Calculated properties

- orthorhombic MgZnO$_2$ (Pmc2₁) doped with H at 1.56% of the O sites, i.e. 6.6×10²⁰ H per cm³, ordered alloy, periodic array of neutral dopants, site beside 2 Mg and 2 Zn, at the undoped r2SCAN lattice, site symmetry m: r2SCAN (remark: not checked against measurements; another form is close in energy, and other methods may prefer it) Δa/a₀ on relaxing the cell 0.108 %, free-cell lattice strain along b 0.159 %, relative change in lattice parameter c on relaxing the cell 0.125 %, lattice strain Δa/a$_0$ normalised by the number of dopant atoms per unit volume 1.97 Å3, calculated bandgap variation arising from impurity-induced lattice strain alone -0.013 eV
- H_O-doped MgZnO$_2$ (Pmc21) at 6.25% site fraction, 2.6×10²¹ H/cm³, ordered alloy, periodic array of neutral dopants, site beside 2 Mg and 2 Zn, at the undoped r2SCAN lattice, site symmetry m: r2SCAN (remark: not checked against measurements; another form is close in energy, and other methods may prefer it) Δa/a₀ on relaxing the cell 0.422 %, free-cell lattice strain along b 0.390 %, relative change in lattice parameter c on relaxing the cell 0.407 %, lattice strain Δa/a$_0$ normalised by the number of dopant atoms per unit volume 1.53 Å3, calculated bandgap variation arising from impurity-induced lattice strain alone -0.038 eV